DFT results

Compound  Space group  Case  Method  Remark  Result  measured
ScV2SbO6  R3  -  r2SCAN  -  net spin moment 0.0 μB/atom  -
Ho3Ni3Sb4  I-43d  -  PBE  -  E_form -0.8 eV atom⁻¹  -
RhPtAl2  P4/mmm  -  PBEsol  -  volume 14 A^3/atom  -
θ-Ni2Si  P63/mmc  -  revTPSS  doubtful: it includes the strain energy of another functional's geometry  E_form -0.6 eV atom⁻¹  Ni2Si (Pnma): formation enthalpy -33.6 kcal/mol (298 K)
WMo2  Fmmm  +1.5% (001) biaxial strain  r2SCAN  -  N(E) within ~0.2 eV of EF 0.499 states/eV per atom; average electron speed at the Fermi level 7.760 10⁵ m/s; strain energy per atom 10.34 meV atom⁻¹; average in-plane normal stress (+ tensile, − compressive) 6.894 GPa  -
GaBP2  R3m  constrained to the AlBP2 lattice  PET-OMat-S (machine-learned potential)  -  elastic stiffness constant C44 65.29 GPa; VRH Poisson's ratio 0.214; polycrystalline longitudinal sound velocity 7.294 km s⁻¹; polycrystalline transverse sound velocity 4.400 km s⁻¹; Debye characteristic temperature from elastic data 572.8 K  -
ordered In0.5Al0.5N  R-3m  -  PBEsol  -  ρ_calc 6.763 g/cm³; ⟨dNN⟩ 2.155 angstrom; length of lattice vector a 3.075 angstrom; cell parameter along the c axis 30.55 angstrom; ⟨d⟩ from the In site to its 6 NNs 2.273 angstrom  -
SnReSe2Te2  Pm  -  LAK  -  N(E) within ~0.2 eV of EF 0.424 states/eV per atom  -
Lu3ScV4O16  C222  -  PBE+U  -  length of lattice vector a 6.260 angstrom; b-axis lattice constant 9.918 angstrom; cell parameter along the c axis 9.927 angstrom  -
MgCo3Ti4O12  Im-3  -  r2SCAN  -  largest on-site spin moment 2.650 μB  -
GaAl2P2As  Imm2  +4.5% [001]/[100] shear strain  r2SCAN  -  strain energy per atom 8.778 meV atom⁻¹; shear stress σs 2.942 GPa  -
ordered GaSe0.5S0.5  -  sheet  r2SCAN  -  average two-dimensional elastic modulus E2D 82.48 N/m  -